La₅Te₇ (12-1) (space group No. 2)
functional: DFT-r2SCAN
remark: on (12−1), O next to La, H to Te
r2SCAN energy of H₂O fragments coadsorbed on neighboring sites: -0.20 eV

CrSi2-type HfSn₂ (11-21)
functional: DFT-r2SCAN
remark: on (11−21), O next to Hf, H to Hf and Sn
r2SCAN energy of H₂O fragments coadsorbed on neighboring sites: -1.69 eV

NiRh₃Zn₄ (110) (space group No. 123)
functional: DFT-r2SCAN
remark: on (110), O next to Ni and Zn, H to Ni and Rh
r2SCAN energy of H₂O fragments coadsorbed on neighboring sites: -0.75 eV

Ti4SnSb (space group P-6m2), (11-20) surface
functional: DFT-r2SCAN
remark: on (11−20), next to Ti
r2SCAN energy of H₂O fragments coadsorbed on neighboring sites: -1.84 eV